Calculated properties

With DFT-r2SCAN, we obtain for an ordered alloy with Te on 1 of 8 As sites in GaAs (F-43m) (neutral Ga8As7Te cell of symmetry F-43m, in tension along [111], other stresses relaxed) a transverse strain along [1-10] at 1% tensile strain of -0.4 %, a transverse strain along [1-10] at 2.5% tensile strain of -0.7 %, a transverse strain along [1-10] at 5% tensile strain of -1.2 %, a transverse strain along [1-10] at 7.5% tensile strain of -1.5 %, a transverse strain along [1-10] at 10% tensile strain of -1.8 % and a transverse strain along [1-10] at 12.5% tensile strain of -2.1 %. Calculations on Ga on In's site next to a vacancy of In in bixbyite In2O3 (Ia-3) (on the In site with 6 O neighbours at a mean 2.19 Å and the In site with 6 O neighbours at a mean 2.19 Å, net spin 3 μB at charge +2 and 2 μB at charge +1) with HISS (remark: the same atoms are lower as another defect; such values missed their lab check) yield a Franck–Condon relaxation energy in charge state +2 after a vertical transition from charge state +1 of 1.20 eV, a dimensionless Huang–Rhys coupling constant S for the defect relaxing in charge state +2 from its charge +1 geometry of 37, an accepting-mode phonon energy ħΩ for charge state +2, along the +2/+1 configuration coordinate of 29 meV, a Franck–Condon relaxation energy in charge state +1 after a vertical transition from charge state +2 of 1.26 eV, a dimensionless Huang–Rhys coupling constant S for the defect relaxing in charge state +1 from its charge +2 geometry of 36 and an accepting-mode phonon energy ħΩ for charge state +1, along the +2/+1 configuration coordinate of 32 meV. Calculations on gaseous Sc(NMe2)2(OH) (name: bis(dimethylamido)(hydroxo)scandium) with binary-encounter-Bethe (BEB) theory on G0W0 levels//ωB97X-D3(BJ) (remark: not checked against measurements) yield a Maxwellian EII rate coefficient at kT_e = 2 eV of 1e-15 m³/s, a Maxwellian EII rate coefficient at kT_e = 3 eV of 6.6e-15 m³/s, a Maxwellian EII rate coefficient at kT_e = 5 eV of 3.7e-14 m³/s and a Maxwellian EII rate coefficient at kT_e = 10 eV of 1.7e-13 m³/s. Calculations on the reaction O-H* + InEt3 → O-InEt2* + C2H6 (first ligand exchange) on α-cristobalite SiO2(101) at a hydroxyl coverage of 4.9 nm⁻² (one OH per silanol Si) (A_cell = 1.63 nm²) with RPBE//r²SCAN+rVV10 (remark: not checked against measurements) yield a pre-reaction adsorption energy (negative = energetically favorable) of 0.35 eV, a reaction energy with reactants and products at infinite separation of -1.16 eV, a reaction energy ΔE_r before product desorption, referenced to the separated reactants of -0.92 eV and a desorption energy of the gas-phase product of -0.23 eV. With DD-PBE0 on HSE06 geometries, we obtain for a Sc-on-Hf substitution next to a Ga-on-Hf substitution in HfZrO4 (HZO) (Pc, No. 7) (polar orthorhombic phase, Hf and Zr in alternate (001) planes, charge -1, spin 1/2, about C1 symmetry, nucleus: Ga with 6 O at 1.98 to 2.06 Å, part of the defect, 2.0 Å from the atom with the most spin) (remark: this charge is never the stable one; the isotropic part lacks core polarization) a ⁶⁹Ga isotropic hyperfine coupling of -91.8 MHz and an anisotropic part (A∥ − a_iso)/2 of the ⁶⁹Ga hyperfine interaction of 0.92 MHz. With HSE06 on r²SCAN geometries, we obtain for a Zn atom (bonded to 4 O; 3.82 Å from the defect) at an O vacancy with one H 2.8 Å away (charge -1; as H on metal; the missing O was bonded to 1 In, 1 Ga and 2 Zn; the metals nearest to the vacant site are Ga at 1.5 Å, In at 1.8 Å, Zn at 2.7 Å, Zn at 2.9 Å and Zn at 3.0 Å) in amorphous InGaZnO_x (In/Ga/Zn molar ratio 3/1/2) (remark: such values missed their lab check; a learned potential made the glass; it may ionize in a larger cell; metals trap two of the electrons, and in HSE06 such forms are almost never as stable as charge +1) a nuclear quadrupole coupling constant C_Q of ⁶⁷Zn of 23.6 MHz. Calculations on the surface reaction SiCH₃* + H* → CH₄* + Si* on the Co/Si-terminated CoSi₂(110) surface with optB88-vdW//rev-vdW-DF2 (remark: the same calculation in rev-vdW-DF2 missed its lab check) yield a barrier height from the separately adsorbed reactants of 2.20 eV. Calculations on C2H4 adsorbate on the clean (100) surface of copper (intact molecule, surface coverage 0.99 nm^-2) with r²SCAN+rVV10 (remark: this method missed its lab check) yield an adsorption energy (negative if bound) of -0.77 eV. Calculations on a Zn atom (bonded to 4 O at 1.86 to 2.02 Å) in amorphous InGaZnO_x (In/Ga/Zn molar ratio 2/1/2) (quenched structure 6, no defects) with HSE06 on r²SCAN geometries (remark: such values missed their lab check; a learned potential made the glass) yield a nuclear quadrupole coupling constant C_Q of ⁶⁷Zn of -24.3 MHz. With DFT-HSE06, we obtain for a vacant Ga site next to a F-on-O substitution in beta-gallium oxide (C2/m, No. 12) (4 O around the Ga site (mean 1.84 Å) and 3 Ga around the O site (mean 1.91 Å), M = 3 μ_B for charge +1, 2 μ_B for charge 0, charge 0 in its metastable form) (remark: the spin is unsure; such barriers missed their lab check, and real ones can be far lower) a ΔE_b for e⁻ capture (Marcus), initial charge state +1 of 0.67 eV. Calculations on Zr at an interstitial site in InP (indium phosphide) (in the lowest-lying minimum on its diffusion path) with DFT-r2SCAN (remark: this method missed its lab check) yield a one third of the trace of the isotropic elastic dipole tensor, Tr(P)/3, in the +4 charge state with the Fermi energy at the valence-band edge (positive if the defect expands the lattice) of 16.5 eV. With HSE06 on r²SCAN geometries, we obtain for an O atom (of a hydroxyl; neighbours Zn at 2.03 Å (which has 4 O), In at 2.17 Å (6 O), In at 2.40 Å (6 O); H at 1.000 Å; 1.0 Å from the defect) at two interstitial H from a split H2 (charge 0; as one H on metal and a hydroxyl; the metals nearest to either H are Zn at 1.6 Å, Zn at 2.4 Å, In at 2.5 Å, Zn at 2.6 Å and In at 2.7 Å) in amorphous ternary oxide containing indium and zinc in a mole ratio of 2 to 1 (remark: such values missed their lab check; a learned potential made the glass) a NQCC C_Q for ¹⁷O of -4.04 MHz and a η (EFG) of 0.73. Calculations on interstitial K in amorphous Ta4N (starting positions at the largest voids, after relaxation, mean over sites) with DFT-r2SCAN (remark: this method missed its lab check; a learned potential made the glass; some hops end in hardly any well; single hops understate the barrier to diffusion) yield an E_m of the easiest single hop of 2.00 eV and a dissolution energy at the saddle point of the lowest-barrier hop, relative to bulk K of 6.79 eV. With DFT-r2SCAN, we obtain for a Zn atom (neighbours O at 1.93, 1.94 and 2.05 Å; H at 1.86 Å; nearest metal Zn at 2.91 Å; 1.86 Å from the defect) at an O vacancy holding one H (charge +1; as H on metal; the missing O was bonded to 2 In and 2 Zn; nearest metals In at 1.9 Å, Zn at 2.0 Å, Zn at 2.2 Å, In at 3.0 Å and Ga at 3.0 Å) in amorphous InGaZnO_x (In/Ga/Zn molar ratio 1/1/4) (remark: such values missed their lab check; a learned potential made the glass) a nuclear quadrupole coupling constant C_Q of ⁶⁷Zn of 30.7 MHz and a η (EFG) of 0.28. With r²SCAN+rVV10 on r²SCAN geometries, we obtain for interstitial Sn in amorphous Si2N2O (Fermi level in the centre of the gap) (remark: not checked against measurements; a learned potential made the glass; no lower charge was tried; the guest binds to a flaw of the glass in some cells) an energetically favored charge state of 0.00 e. Calculations on interstitial O near the interface of amorphous Al2O3 on amorphous InGa3Zn2O8 (2.2 Å into the amorphous InGa3Zn2O8 from interface 1, bonded to 1 Al + 1 In + 1 Zn at charge +2, bonded to 2 Al + 1 Ga + 1 Zn at charge -2) with DFT-r2SCAN (remark: one site in one model; one charge is only metastable; the glass itself may hold the carrier; includes a wider rearrangement of the stack; not converged with the cell's size; its depth differs with its charge; the same calculation in HSE06 missed its lab check) yield a (0/-1) charge transition level above the VBM of amorphous InGa3Zn2O8 of 1.76 eV.